Calculated properties

Nb1 S4 Te4 W3 [Pm, #6], +1.2% biaxial strain in the (010) plane / r2SCAN+D3(BJ) / lattice parameter along the a axis: 6.205 Å / lattice parameter b: 3.270 Å / unit-cell parameter c: 13.52 Å / calculated density: 7.766 g/cm^3 / mean NN distance: 2.539 Å / shortest Nb–neighbor distance in the first coordination shell: 2.423 Å
ordered Ga0.5Al1.5O3 [Pm, #6] / PBE / lattice parameter along the a axis: 5.334 Å / lattice parameter b: 3.078 Å / unit-cell parameter c: 6.173 Å / calculated density: 4.221 g/cm^3 / mean NN distance: 1.892 Å / cell angle beta (conventional cell): 106.7 °